Computed values

1. UAu₂Al₂(1 1 0) slab (Cmme), 8.5 Å thick film: rVV10 (remark: not the ground state; doubtful: it includes the strain energy of another functional's geometry) specific surface energy 1.4 J/m^2
2. Co₃CuAl₂ (P4mm), neutral Cu vacancy, 24-atom host supercell, chemical potentials taken from the elemental phases: MS0 (remark: doubtful: it includes the strain energy of another functional's geometry) defect formation enthalpy ΔHf 0.5 eV
3. MnFeAs (F-43m), Mo dopant on a Mn site, 1 out of 8: vdW-DF2 (remark: doubtful) ΔE_sub -0.4 eV
4. Fe₂NiGa (I4/mmm): r2SCAN computed E_gap 0.0 eV
5. IrRh₅Co₈ (C2): PBEsol computed E_gap 0.0 eV
6. K2ICl (P4/mmm): AM05 isotropic shear modulus μ (Hill approximation) 6.97 GPa, Young's modulus E in the Hill approximation 17.56 GPa, mixing energy relative to KCl and KI in the Fm-3m structure 47.24 meV per atom, Hill-averaged Poisson ratio 0.260, speed of sound (longitudinal, polycrystalline) 2.923 km/s, shear sound speed (polycrystalline) 1.665 km/s
7. Ag₃Cd₂BiO₆ (C2/m), As dopant on an O site (site 2 of 2), 1 out of 18: LDA (remark: doubtful: the average over energy may be far from the value at the Fermi level itself, and can even change the other way) density of states within about 0.4 eV of the Fermi energy 0.189 states/eV per atom
8. CuSn₄(1 0 0) slab (P4/nbm), 9.4 Å thick film: LDA specific surface energy 0.7 J/m^2
9. alpha-AgAlO₂, Cr dopant on an Ag site, Cr doping level: 7.69%: r2SCAN (remark: doubtful) largest local spin magnetic moment μ_spin 3.463 μ_B
10. LaAuZn2Ge (I4mm), (100) surface, 6.3 Å film: PBEsol (remark: doubtful: the cell's symmetry or starting geometry may have kept it from a lower structure) specific surface energy 1.3 J/m^2
11. Ca₂VO₄, (010) film, around 14 Å in thickness, indices relative to the ordered structure's axes: PBEsol E_vac − E_VBM 2.3 eV
12. Cs₂CaI₄ (I4/mmm), Cl dopant on an I site (2-fold site), 1 out of 20: SevenNet-l3i5 (machine-learned potential) ΔE_sub -0.7 eV
13. Ga₃Al₄P₆As (Cm), neutral Al vacancy (site 1 of 4), simulation box of 28 atoms: PBEsol (remark: doubtful: the moment doesn't fit the electron count, so bands are partly filled on this k-mesh) total spin magnetic moment of the cell 0.700 μ_B, largest local spin magnetic moment μ_spin 0.147 μ_B
14. Ba2LaZrO6 (C2/m), neutral O vacancy (3-fold site), 30-atom cell: PBEsol density of states within about 0.4 eV of the Fermi energy 0.679 states/eV per atom
15. Mg₁₅Rh₃Cu₂Hg (C2/m): PBEsol average distance from Cu to its 12 nearest neighbors 2.992 Å, average distance from Hg to its 12 nearest neighbors 3.071 Å
16. Cu₄Mg₂SiGeSe₃S₅ (Cm): HSE06 mixing energy relative to Cu₄Mg₂SiGeS₈ and Cu₄Mg₂SiGeSe₈ in the Amm2 structure 5.480 meV per atom